Computed values

When the etch step (*Ge)GeH(OH)2 + H2O(g) → *GeH + GeH(OH)3(g) (H2O breaking the last Ge-Ge back bond) on (111)-oriented germanium in which every top surface atom carries one H atom (1.25 nm² cell) is calculated with HSE06-D3(BJ)//r²SCAN+rVV10 with a ωB97M-V cluster correction (remark: not checked against measurements), the reactant adsorption energy (negative if bound) is -0.39 eV, the reaction energy from separated reactants to separated products is 0.32 eV, the relative energy of the adsorbed product state (separated reactants = 0) is 0.05 eV and the desorption energy E_des of the volatile product is 0.27 eV. We ran rev-vdW-DF2//r²SCAN+rVV10 on the ligand transfer F* + SiCl(CH3)3 → Cl* + SiF(CH3)3, which hands Cl to a top Si atom (originally bonded to 3 O and 1 F) on amorphous SiO2 with 4.1 F per nm² (1.45 nm² cell) (remark: not checked against measurements; one patch of a glass that a learned potential made; the surface is metastable, as it has a lower form) and found that its adsorption energy before reaction (negative if bound) is -0.36 eV, its reaction energy from the separated reactants to the separated products is 0.16 eV, its reaction energy with products still adsorbed, relative to the separated reactants is 0.14 eV and its desorption energy of the volatile product is 0.03 eV. When the reaction B2H6(g) → BH3* + BH3(g) (dissociative adsorption) at the two atoms of one dimer (bare Ge and bare Ge) on otherwise H-covered Si(001)-2×1, with its top three layers of Ge (2.36 nm² cell) is calculated with rev-vdW-DF2//r²SCAN+rVV10 (remark: not checked against measurements), the adsorption energy before reaction (negative if bound) is -0.29 eV, the reaction energy from separated reactants to separated products is 1.09 eV and the energy of reaction from isolated reactants to isolated products, at the best site identified is 0.86 eV. We ran RPBE//r²SCAN+rVV10 on the etch step (*N)3Si(NH2) + HF(g) → (*N)3SiF + NH3(g) (HF replacing NH2, with a neighbouring group of the surface as the proton's relay) on amorphous Si3N4 with 4.3 NH2 and 4.3 NH per nm² (at the Si that starts bonded to N at 1.72, N at 1.75, N at 1.77 and N at 1.77 Å, whose 1.72 Å bond breaks, 1.16 nm² cell) (remark: not checked against measurements; one patch of a glass that a learned potential made; one site of one small amorphous model; the surface is metastable, as it has a lower form) and found that its reactant adsorption energy (negative if bound) is -0.64 eV. We ran r²SCAN+rVV10 on the ligand transfer F* + HBr → Br* + HF, which hands Br to a top Hf atom (originally bonded to 6 F) on HfF4(100) slab (1.52 nm² cell) (remark: not checked against measurements) and found that its adsorption energy before reaction (negative if bound) is -0.70 eV, its reaction energy from the separated reactants to the separated products is 0.24 eV, its reaction energy with products still adsorbed, relative to the separated reactants is -0.32 eV and its desorption energy of the volatile product is 0.56 eV. When the reaction Al(CH3)3(g) → Al(CH3)2* + CH3* (dissociative adsorption) at the two atoms of one dimer (bare As and bare As) on clean InAs(001)-β2(2×4) (the dimer is a top one, 2.96 nm² cell) is calculated with RPBE//r²SCAN+rVV10 (remark: not checked against measurements), the adsorption energy before reaction (negative if bound) is 0.04 eV, the E_rxn (product vs. separated reactants) is 0.66 eV and the reaction energy relative to the separated reactants, product at the best site found is 0.23 eV. When the etch step (*Si)3Si(OCH3) + HCl(g) → (*Si)2SiCl(OCH3) + *SiH (HCl breaking the Si-Si back bond) on (111)-oriented silicon in which every top surface atom carries one H atom (1.15 nm² cell) is calculated with RPBE//r²SCAN+rVV10 (remark: not checked against measurements), the reactant adsorption energy (negative if bound) is -0.04 eV and the energy of reaction (infinitely separated reactants to product) is 0.51 eV. When the ligand transfer F* + CH3COCl → Cl* + CH3COF, which hands Cl to a top Al atom (originally bonded to 3 O and 3 F) on fluorinated α-Al2O3(0001), with 15.3 F per nm² (1.37 nm² cell) is calculated with ωB97M-V//r²SCAN+rVV10 (remark: not checked against measurements), the adsorption energy before reaction (negative if bound) is -0.30 eV and the reaction energy ΔE = E(separated products) − E(separated reactants), lowest-energy surface structure found is 0.84 eV. When the etch step NF3(g) → F (on 1 Ga) + NF2 (on 1 As) (NF3 breaking its N-F bond) on clean GaAs(110) (1.35 nm² cell) is calculated with r²SCAN+rVV10 (remark: not checked against measurements), the reactant adsorption energy (negative if bound) is -0.24 eV and the energy of reaction (infinitely separated reactants to product) is -2.11 eV. When the reaction Si2H6(g) → SiH3* + SiH3* (dissociative adsorption; SiH3 goes to the Ga atom and SiH3 to the P atom) at the two atoms of one dimer (bare Ga and bare P) on clean GaP(001)-2×4 reconstruction with mixed dimers (2.36 nm² cell) is calculated with RPBE//r²SCAN+rVV10 (remark: not checked against measurements), the reactant adsorption energy (negative if bound) is 0.19 eV and the ΔE from the isolated reactants to the product at the lowest-energy site found is -0.65 eV. We ran ωB97M-V//r²SCAN+rVV10 on the etch step (*NH)2(*O)SiF + HF(g) → (*NH)(*O)SiF2 + *NH2 (HF breaking the Si-N back bond, with a neighbouring group of the surface as the proton's relay) on amorphous Si2N2O with 1.7 NH2, 3.4 OH and 3.4 NH per nm² (at a site where one Si atom starts bonded to F at 1.59, O at 1.64, N at 1.69, N at 1.71 Å, 1.18 nm² cell) (remark: not checked against measurements; one patch of a glass that a learned potential made; one site of one small amorphous model; the surface is metastable, as it has a lower form) and found that its adsorption energy before reaction (negative if bound) is -0.80 eV. When the reaction O-H* + GaMe3 → O-GaMe2* + CH4 (first ligand exchange) on hydroxylated wurtzite ZnO (10-10) with terminal OH, bridging OH and H2O densities of 3.0, 3.0 and 3.0 nm⁻² respectively (1.34 nm² cell) is calculated with rev-vdW-DF2//r²SCAN+rVV10 (remark: not checked against measurements), the adsorption energy before reaction (negative if bound) is -0.75 eV, the reaction energy from separated reactants to separated products is -1.89 eV, the energy change from separated reactants to products still adsorbed on the surface is -2.07 eV and the desorption energy of the gas-phase product is 0.18 eV. We ran rev-vdW-DF2//r²SCAN+rVV10 on the reaction O-H* + BCl3 → O-BCl2* + HCl (first ligand exchange) on hydroxylated monoclinic-phase HfO2(-111) at 2.3 terminal OH, 2.3 bridging OH and 2.3 H2O per nm² (1.31 nm² cell) (remark: not checked against measurements; includes a rearrangement of the surface; other bonds change too) and found that its reactant adsorption energy (negative if bound) is -1.97 eV. We ran RPBE//r²SCAN+rVV10 on the reaction PH3(g) → PH2* + H* (dissociative adsorption; PH2 goes to the Al adatom and H to the N rest atom) at an adatom and the nearest rest atom (bare Al and bare N) on clean AlN(000-1) surface with aluminum adatoms in a (2×2) arrangement (1.00 nm² cell) (remark: not checked against measurements) and found that its adsorption energy before reaction (negative if bound) is -0.67 eV and its E_rxn (product vs. separated reactants) is -2.64 eV. We ran HSE06-D3(BJ)//r²SCAN+rVV10 on the reaction O-H* + AlMe3 → O-AlMe2* + CH4 (first ligand exchange) on hydroxylated β-Ga2O3(010), with 5.8 terminal OH and 5.8 bridging OH per nm² (1.37 nm² cell) (remark: not checked against measurements) and found that its adsorption energy before reaction (negative if bound) is -1.54 eV, its reaction energy from separated reactants to separated products is -3.03 eV, its energy of reaction from isolated reactants to isolated products, at the best site identified is -3.11 eV, its energy change from separated reactants to products still adsorbed on the surface is -3.23 eV and its desorption energy of the gas-phase product is 0.20 eV. When the reaction SiMe3(NMe2) → SiMe3* + NMe2* (dissociative adsorption) on clean Ti(0001) (1.19 nm² cell) is calculated with r²SCAN+rVV10 (remark: not checked against measurements; may bind too weakly, as it quenches the slab's magnetism in r2SCAN+rVV10; r2SCAN+rVV10's magnetism here may be an artefact), the adsorption energy before reaction (negative if bound) is -0.96 eV.